First-principles data

We ran r²SCAN ΔSCF on r²SCAN+rVV10 geometries on a Ru atom (in C12H13Ru; bonded to 7 C, and to 2 Al and Ru of the surface) of reacted (benzene)(1,3-cyclohexadiene)ruthenium (split into C12H13Ru (on Al and Ru) and H (on Ru)) on clean (110)-oriented RuAl surface (surface coverage 1.00 nm⁻²) (remark: not checked against measurements; other products may be lower; less sure for a transition metal in a compound) and found that its core-level Ru 3d5/2 binding-energy shift (relative to Ru bonded to 10 C in gaseous Ru(C6H6)(chd), after adding the adsorbate-free surface's work function) is -0.76 eV, its initial-state part of the Ru 3d5/2 shift (relative to Ru bonded to 10 C in gaseous Ru(C6H6)(chd), after adding the adsorbate-free surface's work function) is 1.64 eV and its final-state (screening) part of the Ru 3d5/2 shift (relative to Ru bonded to 10 C in gaseous Ru(C6H6)(chd), after adding the adsorbate-free surface's work function) is -2.40 eV.